DFT results

crystal & case & functional & remark & result \\
\hline
Si(100)-(2×1):Cl with Cl–Si–Si–Cl dimers & surface Si atom (bonded to 3 Si, and to C of the adsorbate; 1.9 Å below the adsorbate-free surface's top heavy atom) beside reacted Hf(MeCp)2Me(OMe) (split into C13H17ClHfO (with Cl from the slab, with no bond to the surface) and CH3 (on Si)), surface coverage 0.42 nm⁻² & HSE06 ΔSCF on r2SCAN+rVV10 geometries & its lab check passed, but had no case like this; other products may be lower & BE(Si 2p3/2) relative to E_vac of the surface prior to adsorption (single-line experimental calibration) 105.14 eV; ΔEB(Si 2p3/2) relative to the substrate line 0.07 eV \\
hydroxylated (1̄11) surface of monoclinic ZrO₂ with 4.5 bridging OH groups per nm² & Si atom (bonded to O and 3 C) of intact adsorbed SiMe3(OEt), surface coverage 0.75 nm⁻² & r2SCAN ΔSCF on r2SCAN+rVV10 geometries & its lab check passed, but had no case like this; a bond of the surface opens & BE(Si 2p3/2) relative to E_vac of the surface prior to adsorption (single-line experimental calibration) 106.45 eV \\
bare β-Si3N4(0001) & surface Si atom (bonded to 3 N, and to F of the adsorbate; 0.3 Å below the adsorbate-free surface's top heavy atom; one of 3 alike) beside reacted MoF6 (split into F3Mo (on N) and 3 × F (on Si)), coverage 0.67 per nm² & HSE06 ΔSCF on r2SCAN+rVV10 geometries & its lab check passed, but had no case like this; the surface is metastable, as it has a lower form; other products may be lower & BE(Si 2p3/2) relative to E_vac of the surface prior to adsorption (single-line experimental calibration) 107.35 eV; ΔEB(Si 2p3/2) relative to the substrate line 0.54 eV \\
bare 4H-SiC(11-20) & surface Si atom (bonded to 3 C, and to Cl of the adsorbate; 0.1 Å below the adsorbate-free surface's top heavy atom; one of 2 alike) beside reacted SiH2Cl2 (split into ClH2Si (on C and Si) and Cl (on Si)), coverage 0.93 per nm² & r2SCAN ΔSCF on r2SCAN+rVV10 geometries & its lab check passed, but had no case like this; other products may be lower & BE(Si 2p3/2) relative to E_vac of the surface prior to adsorption (single-line experimental calibration) 105.88 eV; ΔEB(Si 2p3/2) relative to the substrate line 0.35 eV; Si 2p3/2 XPS shift due to initial-state effects, measured from the substrate's own peak 0.25 eV; Si 2p3/2 final-state shift vs. the substrate line 0.10 eV \\
(0001)-oriented hexagonal La₂O₃ with a hydroxylated surface carrying 10.0 OH sites per nm² & Si atom (in Cl3Si; bonded to 3 Cl, and to O of the surface) of reacted SiCl4 (split into Cl3Si (on O) and Cl (on La)), surface coverage 0.83 nm⁻² & r2SCAN ΔSCF on r2SCAN+rVV10 geometries & its lab check passed, but had no case like this; one of several forms of this termination; the surface is metastable, as it has a lower form; other products may be lower; a little less sure, as it converged slowly & BE(Si 2p3/2) relative to E_vac of the surface prior to adsorption (single-line experimental calibration) 106.72 eV \\
bare CoSi2(111), ending in a Si-Co-Si trilayer & surface Si atom (bonded to 3 Co and 2 Si, and to Cl of the adsorbate; level with the adsorbate-free surface's top heavy atom) beside intact adsorbed MoOCl4, coverage 0.91 per nm² & r2SCAN ΔSCF on r2SCAN+rVV10 geometries & its lab check passed, but had no case like this; partly dissociated, with a bond stretched by over 18%; at best metastable, as a reacted form is lower & Si 2p3/2 core-level binding energy relative to EF (calibrated against one experimental peak) 99.52 eV; ΔEB(Si 2p3/2) relative to the substrate line 0.14 eV; Si 2p3/2 XPS shift due to initial-state effects, measured from the substrate's own peak 0.25 eV; Si 2p3/2 final-state shift vs. the substrate line -0.11 eV \\
amorphous HfO2 with 6.7 OH per nm² & Si atom (bonded to 3 H and N) of intact adsorbed SiH3(NEt2), coverage 0.84 per nm² & PBEsol ΔSCF on r2SCAN+rVV10 geometries & its lab check passed, but had no case like this; one small patch, and a learned potential made the glass & BE(Si 2p3/2) relative to E_vac of the surface prior to adsorption (single-line experimental calibration) 105.59 eV \\
H/Si₀.₅Ge₀.₅(100)-(2×1) with two H per dimer, one on each atom & surface Si atom (bonded to 3 Ge, and to Mg of the adsorbate; 0.1 Å above the adsorbate-free surface's top heavy atom) beside the adsorbed product of the step Si-H* + MgCp2 → Si-Mg(C5H5)* + CpH, surface coverage 0.82 nm⁻² & r2SCAN ΔSCF on r2SCAN+rVV10 geometries & its lab check passed, but had no case like this; one random arrangement of the alloy; the product may have lower forms & BE(Si 2p3/2) relative to E_vac of the surface prior to adsorption (single-line experimental calibration) 103.63 eV; ΔEB(Si 2p3/2) relative to the substrate line -0.32 eV; Si 2p3/2 XPS shift due to initial-state effects, measured from the substrate's own peak -0.31 eV; Si 2p3/2 final-state shift vs. the substrate line -0.01 eV \\